Computed values

Formula & Space group & Case & Method & Result \\
\hline
orthorhombic indium gallium phosphide (In2GaP3) & #44 & (100) surface, 8.0 Å thick layer & PW91 & ionization potential (IP) 5.27 eV \\
tetragonal copper oxide (CuO) & #131 & - & LDA & DOS near EF (about ±0.2 eV) 0.566 states/eV per atom; avg. Fermi velocity vF 2.925 10⁵ m/s \\